First-principles data

bare TiN(100) versus amorphous Al2O3 with 7.2 OH per nm², initial uptake of dicarbonyl(methylcyclopentadienyl)(nitrosyl)molybdenum after the inhibitor acetic acid (100 Pa; a layer with a one-molecule gap in each cell wherever it stays), precursor at 10 Pa
functional: transition-state theory on r²SCAN+rVV10 (no better than guessing on published processes)
remark: this method missed its lab check on sticking probabilities; first steps on ideal surfaces, not a film's selectivity; one patch of a glass that a learned potential made; the slab has a lower form; this approach missed its lab check on selectivity; uptake on Al2O3 is rough; uptake on TiN(100) may be too low
log10 of the uptake rate on TiN(100) over that on Al2O3 (150 °C): 17.7
log10 of the uptake rate on TiN(100) over that on Al2O3 (250 °C): 15.2
log10 of the uptake rate on TiN(100) over that on Al2O3 (350 °C): 13.0